Computed values

Calculations on the (11-20) surface of NiAgF2 [R-3m] (7.3 Å film) with HISS yield a highest spin magnetic moment among all atomic sites of 1.807 μB.

Calculations on F substituting for O (next to 1 Cr, 2 Ni and 1 Zn) in ZnCrNiO4 [Imma] (1 in 16) with HSE06 hybrid DFT (remark: doubtful: the cell isn't fully relaxed) yield a density of states within about 0.4 eV of the Fermi energy of 0.101 states/eV per atom, a spin polarization around the Fermi energy of 100 %, a net spin magnetization integrated over the cell of 17 μB and a highest spin magnetic moment among all atomic sites of 2.592 μB.

With HSE06 hybrid DFT, we obtain for Pb3Sn2HgTe6 [Pm] (remark: doubtful: the average over energy may be far from the value at the Fermi level itself, and can even change the other way) a density of states within about 0.4 eV of the Fermi energy of 0.125 states/eV per atom.

With r2SCAN meta-GGA, we obtain for a neutral Y vacancy (V_Y) (site 2 of 3) in La2Y3LuO9 [P3m1] (45-site supercell, all Δμ = 0 relative to the elemental phases) a defect formation energy of 13.88 eV.

Calculations on a neutral Si-on-Fe antisite (Si_Fe) (site 3 of 6) in Fe14CoSi [Cmmm] (32-site supercell, all Δμ = 0 relative to the elemental phases) with r2SCAN+rVV10 yield a defect formation energy of -0.95 eV.

Calculations on AgHg2BSe4 [I-4] with r2SCAN+D4 (remark: doubtful: the gap is so narrow that the bands may be crossed or inverted) yield a theoretical Eg^dir of 0.096 eV.

With PET-OMat-S (machine-learned potential), we obtain for Ta5Mo [C2/m] (remark: without LO-TO splitting) an ω_max(Γ) of 192 cm^-1.

Calculations on a neutral Te-on-S antisite (Te_S) (site 1 of 7) in Nb2W2S7Te [P3m1] (36-site supercell, all Δμ = 0 relative to the elemental phases) with rVV10 yield a defect formation energy of 1.51 eV.

With r2SCAN meta-GGA, we obtain for Hf3Cr3AsP2 [P-62m] a density of states within about 0.4 eV of the Fermi energy of 0.689 states/eV per atom and a formation energy referenced to the P-62m phases of HfCrP and HfCrAs of 31.52 meV/atom.

With DFT (PBEsol), we obtain for Mo4Cr [I4/m] a ΔEf of 0.05 eV atom⁻¹.

Calculations on a sheet of Ni2PTe2 [P6_3/mmc] (layer number N = 1) with r2SCAN+D3(BJ) yield a cleavage energy Ecl of 0.46 J m-2.

With OFR2, we obtain for a neutral Au-on-Pt antisite (next to 8 Pd and 4 Pt) in Pt3Pd4Au [C2/m] (32-atom cell) a density of states within about 0.4 eV of the Fermi energy of 1.476 states/eV per atom.

Calculations on the (11-20) face of SrMgZn2Si2 [P-3m1] (6.3 Å thick film) with MACE-MPA-0 (machine-learned potential) yield a surface energy σ of 0.79 J m-2.

With HSE06 hybrid DFT, we obtain for the (111) face of vacancy-ordered double perovskite potassium hexachlorotitanate (5.6 Å thick film) a CBM depth below vacuum of 4.10 eV.

Calculations on a neutral Pb-on-Te antisite (Pb_Te) (site 1 of 2) in Pb3SSeTe [P3m1] (cell size N_atoms = 36) with r2SCAN meta-GGA yield a net spin magnetization integrated over the cell of 2 μB.

Measurements on RuO2 (P42/mnm) find a work function of 5 eV. With r2SCAN meta-GGA, we obtain for the (100) face of ruthenium dioxide [P4_2/mnm] (4.5 Å thick film) a WF of 5.52 eV.